First-principles data

Ag1 Bi2 Pt1 (P-3m1, no. 164) | BLYP | calculated band gap 0.0 eV
Cd2 Cs1 P2 Rb1 (P-3m1, no. 164) | r2SCAN meta-GGA | lattice constant a 4.424 Å | lattice constant c 11.12 Å